{"formula": "CH₂ adsorbed on the Mo(110) surface precovered with 2.9 × 10^14 (CH₃)₃CN/cm²", "case": "1.75 nm² of surface per periodic cell", "xc": "rev-vdW-DF2", "net Bader charge on the adsorbate [e]": -0.81, "work function change on adsorption [eV]": -0.03, "highest harmonic wavenumber of the adsorbate [cm-1]": 2922}